Computed values

r²SCAN predicts that sigma-5 (210)[001] symmetric tilt grain boundary in fcc Ag with C impurity (most energetically favourable interstice, solute density of one atom per 0.75 nm²) (remark: this method missed its lab check) has a segregation energy from an interstitial site in bulk Ag (negative if bound) of -0.34 eV.